Computed values

1. non-crystalline In–Ga–Zn oxide with [In]:[Ga]:[Zn] = 3:2:1, In atom (bonded to 6 O; 2.81 Å from the defect) at interstitial H (charge +1; as a hydroxyl; nearest metals Ga at 2.5 Å, In at 2.6 Å, Ga at 2.6 Å, In at 2.7 Å and In at 2.8 Å): r2SCAN (remark: not checked against measurements; a learned potential made the glass; without the cell's charged background, about 0.2 eV higher per unit of positive charge; with the core hole its sign may differ) initial-state In 1s core-level binding energy shift relative to the In average in the defect-free film -0.30 eV, initial-state ΔBE(In 1s) vs. the same atom without the defect 0.10 eV
2. cassiterite (SnO2), Fe in an interstitial position, +2 charge state with 4 unpaired e⁻: HSE06 (partly with r2SCAN force constants) + T-matrix (remark: not checked against measurements; the defect's scattering is probably a little low; a charged defect's resonance can depend on the cell's size; leaves out scattering by the defect's spin or reorientation) lowest resonant phonon-scattering frequency, sharp or broad, from the scattering phase shifts 2.9 THz
3. rutile GeO2 (space group P42/mnm), As on Ge's site next to F on O's site, charge +1, spin 1/2, about Cs symmetry, nucleus: F with 2 Ge at 1.92 to 1.98 Å, part of the defect, 2.25 Å from the atom with the most spin: PBEsol on HSE06 geometries (remark: this charge is never the stable one) spin density integrated over the atom's Voronoi cell 0.059 electrons
4. beta-Ga2O3 (space group C2/m, No. 12), Li replacing Ga adjacent to Fe replacing Ga, S = 5/2 center of charge 0 and roughly C1 symmetry, on one Ga site coordinated by 4 O at 1.84 Å on average and another by 6 O at 2.00 Å on average: DD-PBE0 on HSE06 geometries spin population summed over all Fe atoms 3.58 electrons, spin population summed over all Ga atoms 0.02 electrons, spin population summed over all Li atoms 0.00 electrons, spin population summed over all O atoms 1.41 electrons
5. ferroelectric Pca2_1 Hf0.5Zr0.5O2(001) film sandwiched between Ti-terminated TiN(111) electrodes under short-circuit conditions, 8 cation planes (ordered alloy), rock-salt TiN under strain to fit the film, abrupt single-domain interfaces, polarization taken relative to cubic fluorite, Al for the metal of the electrode's first plane at the top interface, polarized away from the top interface: TASK on r2SCAN+rVV10 geometries (remark: not checked against measurements; the film became distorted at an interface) out-of-plane E-field in the film (negative if depolarizing) -3.4 MV/cm
6. bare RuAl(110), ordered monolayer of the alcohol C10H5F17O (R-OH → RO* + ½ H2, R = 1H,1H,2H,2H-perfluorodecyl), 2.28 molecules per nm², 2 per cell: BEEF-vdW on rev-vdW-DF2 geometries (remark: not checked against measurements; r2SCAN+rVV10's magnetism here may be an artefact) reaction energy per molecule relative to the uncoated surface and gas-phase molecules (negative = favorable) -1.55 eV, work function of the bare surface 4.92 eV
7. AlI3 on Al/Rh-terminated RhAl(110) at an initial Al adatom coverage of 15.8 × 10¹⁴ cm⁻², simulation cell of 1.01 nm² in the surface plane: rev-vdW-DF2 (remark: this method missed its lab check on clean surfaces; the surface itself rearranges; an adsorbed state may be short-lived; it may split as it lands; the clean surface was searched harder than the layer) shift in adsorption energy vs. the clean surface (positive if weaker) 0.64 eV
8. Ir(111)-supported Pd4 cluster, lowest-energy geometry found, no chemical reaction with the support: PBEsol (remark: the same calculation in r2SCAN+rVV10 missed its lab check) cluster binding energy per atom vs. separated adatoms on the surface (positive = bound) 0.26 eV, dissociation energy for loss of one atom as an isolated adatom 0.40 eV, per-atom energy with the bulk metal as zero 0.22 eV, E_b/n relative to isolated gas-phase atoms (positive = bound) 4.22 eV, binding energy relative to separate adsorbed clusters of 2 and 2 atoms (positive if bound) 0.62 eV
9. hydroxylated α-Al2O3(0001), with 15.3 bridging OH per nm², reaction O-H* + SiH3Cl → O-SiH3* + HCl (first ligand exchange), 1.37 nm² cell: transition-state theory on r2SCAN+rVV10 (remark: this method missed its lab check on barriers) log10 of the rate constant (s⁻¹) for reaction from the adsorbed state at 300 °C 5.8, log10 of the rate constant (s⁻¹) for reaction from the adsorbed state at 400 °C 6.7
10. bilayer of α-In2Se3-type Al2Te3 (fourfold side up) on α-In2Se3-type Al2Te3 (fourfold side down) midway between AbBcA BaCcB and AbBcA CbAaC stacking, anion positions in capital letters, lowest atomic plane first: HSE06-D3(BJ) on r2SCAN+rVV10 geometries (remark: not checked against measurements; sensitive to the layer spacing, which this method didn't relax) E_tot − E_tot(AbBcA BaCcB stacking) 35.24 meV per unit cell
11. the gas-phase abstraction ScBr3 + CH3 → ScBr2 + CH3Br: CCSD(T)//ωB97X-D3(BJ) (remark: the same calculation in ωB97M-V missed its lab check on transition metals' reaction enthalpies) Δ_rH(298 K) 154.4 kJ mol⁻¹
12. the reaction MoP(PF3)2* → MoP(PF3)* + PF3* on Mo/N-terminated β-Mo2N(001): harmonic transition-state theory on RPBE//rev-vdW-DF2 (remark: the barrier may be too low, as DFT didn't follow the whole path) base-10 logarithm of the forward reaction rate constant in s⁻¹ at 200 °C -0.7, base-10 logarithm of the forward reaction rate constant in s⁻¹ at 300 °C 1.7, base-10 logarithm of the forward reaction rate constant in s⁻¹ at 400 °C 3.4, log10(k_rev/s⁻¹) at 300 °C, per site at unit coverages 4.1
13. hydroxylated monoclinic HfO2(-111) surface (2.3 terminal OH/nm², 2.3 bridging OH/nm²), C atom (bonded to 3 H and C; one of 2 alike) of intact adsorbed HNEt2, adsorption density 0.76 nm⁻²: PBEsol ΔSCF on r2SCAN+rVV10 geometries (remark: its lab check passed, but had no case like this) BE(C 1s) relative to E_vac of the surface prior to adsorption (single-line experimental calibration) 289.65 eV
14. amorphous gallium-zinc oxide (1:5 Ga:Zn), O atom (bonded to 1 Ga and 3 Zn; 3.25 Å from the defect) at an O vacancy holding one H (charge +1; as H on metal; the missing O was bonded to 4 Zn; nearest metals Zn at 1.8 Å, Zn at 1.9 Å, Zn at 2.6 Å, Zn at 2.7 Å and Zn at 3.1 Å): LAK on r2SCAN geometries (remark: such values missed their lab check; a learned potential made the glass; the sign means little, as η is near 1) ¹⁷O C_Q -2.69 MHz
15. HfN (hafnium nitride) (space group Fm-3m, No. 225), K replacing Hf: RPBE on r2SCAN geometries (remark: not checked against measurements) K impurity formation energy, referenced to bulk K and bulk Hf 3.88 eV
16. Nb2N (niobium nitride) (space group P-31m, No. 162), Sb in an interstitial position: RPBE on r2SCAN geometries (remark: not checked against measurements; a lower, disordered structure isn't counted; it pushes an atom of N off its site) solution energy of Sb relative to bulk Sb 7.90 eV